## MgPb3SnS5 (R3m, rhombohedral), uniaxial strain ∥ [0001]: -2.4%
LDA results
mean atomic volume: 22.7 A^3/atom

## TiNbGe (P4/nmm, tetragonal)
optB88-vdW results
E_form: -0.48 eV atom⁻¹